## amorphous InGaZnO₄ cooled from the melt at 270 K/ps, Ga atom (bonded to 4 O; 3.72 Å from the defect) at an O vacancy (charge 0; the missing O was bonded to 2 In and 1 Zn; nearest metals Zn at 1.7 Å, In at 1.8 Å, In at 2.3 Å, Ga at 3.2 Å and Ga at 3.2 Å)
r²SCAN results
remark: not checked against measurements; a learned potential made the glass; with the core hole its sign may differ
initial-state Ga 1s binding-energy shift (relative to its element's mean in the defect-free film): -0.14 eV
initial-state Ga 1s binding-energy shift (relative to the same atom without the defect): -0.05 eV